First-principles data

Fe incorporated on the Si sublattice in 3C-CSi (F-43m) (charge +2, 2 unpaired electrons) was studied in r2SCAN + T-matrix (remark: not checked against measurements; the defect's scattering is probably a little low; a charged defect's resonance can depend on the cell's size; leaves out scattering by the defect's spin or reorientation), where its lowest-lying phonon scattering resonance frequency, phase-shift derived, sharp or broad equals 7.2 THz.
Ca incorporated on the Ga sublattice in zinc-blende AsGa (charge -1) was studied in HSE06 (partly with r2SCAN force constants) + T-matrix (remark: not checked against measurements; the defect's scattering is probably a little low; a charged defect's resonance can depend on the cell's size; from a small supercell, whose images affect the defect strongly), where its lowest-lying phonon scattering resonance frequency, phase-shift derived, sharp or broad equals 1.4 THz.